Computed values

orthorhombic ordered Sn₀.₅Si₀.₂₅Ge₀.₂₅O₂ [#65] was studied in RPBE (remark: doubtful: it includes the strain energy of another functional's geometry), where its excess enthalpy over a mechanical mixture of Cmmm SnGeO₄ and Cmmm SnSiO₄ equals 0.529 meV per atom.